Computed values

AlCl₃I(ads) → AlCl₃(ads) + I(ads) on Al-terminated γ-TiAl(110) | RPBE//rev-vdW-DF2 (remark: this method puts whole depositions too far uphill) | reaction energy with each species adsorbed separately -0.50 eV
surface reaction SiHCH₃(a) → SiCH₃(a) + H(a) on the Si termination of hexagonal MoSi₂(10-11) | RPBE//rev-vdW-DF2 (remark: not checked against measurements) | reaction energy with each species adsorbed separately -0.51 eV
reaction Ni(CH2CHCH)* → Ni* + CH2CHCH* on Al/Ni-terminated NiAl(110) precovered with 6.4 Al(CH3) per nm², surface cell area 0.94 nm² | RPBE//rev-vdW-DF2 (remark: this method puts whole depositions too far uphill; the layer rearranges into a higher form than its reference, and a lower one may exist; an adsorbed state may be short-lived) | reaction energy with each species adsorbed separately 0.01 eV
β-Si3N4(0001) with 6.0 OH and 6.0 NH per nm², reaction OH* + Hacac → acac* + H2O (Hacac = acetylacetone (enol)), 1.50 nm² cell | ωB97M-V//r2SCAN+rVV10 (remark: not checked against measurements; the slab has a lower form) | reaction energy with the products still adsorbed, referenced to the separated reactants -0.46 eV | ΔE_rxn (separated reactants → separated products) -0.01 eV | desorption energy of the gaseous by-product 0.45 eV
surface reaction Al(CH₃)F₂_ads → AlF₂_ads + CH₃_ads over Mo(321) | rev-vdW-DF2 (remark: this method puts whole depositions too far uphill) | reaction energy with each species adsorbed separately -0.52 eV
otherwise adsorbate-free Si(001)-(2×1) capped by one monolayer of Ge, reaction PH2* → PH* + H* (decomposition of an adsorbed fragment; the group's H moves to a surface Ge atom that is two bonds from its site, and its P atom bonds to a surface Ge atom that is two bonds from its site) at the two atoms of one dimer (Ge-PH2 and Ge-H), 2.36 nm² surface cell | HSE06-D3(BJ)//r2SCAN+rVV10 (remark: not checked against measurements) | reaction energy to the product, at the best site found 0.03 eV
bare Pt(111), reaction MoO2Cl2 → MoO2Cl* + Cl* at a full inhibitor layer of 3-hexyne (bound by hexyne → C6H9* + ½ H2; 3.0 per nm²), 1.67 nm² cell | optB88-vdW//r2SCAN+rVV10 (remark: not checked against measurements) | reaction energy with the products still adsorbed, referenced to the separated reactants 1.16 eV
bare (110) face of tungsten, reaction MoOCl4 → MoOCl3* + Cl* at a full inhibitor layer of butanal (bound by butanal → C4H7O* + ½ H2; 4.0 per nm²), 1.48 nm² supercell | rev-vdW-DF2//r2SCAN+rVV10 (remark: not checked against measurements; a product has no bond to the surface, and might desorb; the inhibitors move aside, over an unknown barrier) | reaction energy with the products still adsorbed, referenced to the separated reactants -1.37 eV
PSG with a 1:8 P:Si atomic ratio (modeled as Si₃₂P₄O₇₄), reaction P-O + H2O → P-OH + H-O of one molecule with one P-O bond, for one 1.56 Å P–O bond chosen for a low-energy transition state, attacked P bonded to 4 O, leaving O bonded to 1 P and 1 Si with a bond angle of 153° | rev-vdW-DF2 on r2SCAN+rVV10 geometries (remark: the same calculation in r2SCAN+rVV10 missed its lab check on reaction energies; the glass is a bond-switching model) | reaction energy relative to the gas-phase molecule and the pristine glass (negative = exothermic) -0.04 eV
amorphous Al₂O₃ with 7.2 OH/nm², reaction acetone → C3H5O* + H* (as an enolate), 1.11 nm² supercell | ωB97M-V//r2SCAN+rVV10 (remark: not checked against measurements; one patch of a glass that a learned potential made; other bonds change too; the slab has a lower form) | reaction energy from the separated reactants to the adsorbed products, with the surface annealed -0.72 eV
the reaction Co(tmeda)Cl* → Co(tmeda)* + Cl* on Co/Si-terminated CoSi(100), tmeda: tetramethylethylenediamine | r2SCAN+rVV10//rev-vdW-DF2 (remark: this method puts whole depositions too far uphill; the slab's lower magnetic state isn't used) | reaction energy with each species adsorbed separately 0.57 eV
reaction cyclo[C(CH3)N(CH3)SiN(CH3)]* → SiN(C(CH3)(NCH3))(CH3)* on Ru(10-11) | optB88-vdW//rev-vdW-DF2 (remark: not checked against measurements) | reaction energy with each species adsorbed separately -0.68 eV
H-transfer step from adsorbed H₂O to the Rh(211) surface, H₂O* → OH* + H* | rev-vdW-DF2 (remark: not checked against measurements) | reaction energy with each species adsorbed separately -0.49 eV
amorphous SiO₂ with 4.1 OH/nm², reaction O-H* + MoOCl4 → O-MoOCl3* + HCl at a full inhibitor layer of acetic acid (bound by AcOH + OH* → C2H3O2* + H2O; 3.4 per nm²), 1.45 nm² supercell | r2SCAN+rVV10 (remark: not checked against measurements; one patch of a glass that a learned potential made; the slab has a lower form) | reaction energy with the products still adsorbed, referenced to the separated reactants 0.15 eV
SiH₂CH₂CHCH₂ dissociation into CH₂CHCH₂ and SiH₂ on the Ni-terminated (100) surface of δ-Ni₂Si (lattice axes b < a < c) | RPBE//rev-vdW-DF2 (remark: not checked against measurements) | reaction energy with each species adsorbed separately 0.44 eV
amorphous Ta₂O₅ with 4.7 OH/nm², reaction O-[C3H9Si]* + Ru(EtCp)2 → O-Ru(EtCp)* + [C3H9Si]EtCp (Ru(EtCp)2 = bis(ethylcyclopentadienyl)ruthenium) at a full inhibitor layer of (dimethylamino)trimethylsilane (bound by SiMe3(NMe2) + H* → SiC3H9* + C2H7N; 3.9 per nm²), less one molecule per cell,, 1.27 nm² supercell | HSE06-D3(BJ)//r2SCAN+rVV10 (remark: not checked against measurements; one patch of a glass that a learned potential made; the slab has a lower form) | reaction energy with the products still adsorbed, referenced to the separated reactants 2.15 eV | ΔE_rxn (separated reactants → separated products) 3.07 eV